Compound & Symmetry & Case & Method & Result \\
\hline
CuIn2SnO6 & P-6m2 & +1% biaxial strain in the (0001) plane & BLYP & computed band gap 0.00 eV \\
Li₅TaO₅ & C2/m, No. 12 & uniaxial [100] strain of +1.5% & PET-MAD-S 1.6 (machine-learned potential) & energy relative to the unstrained cell 1.043 meV/atom; uniaxial stress, positive in tension 2.288 GPa \\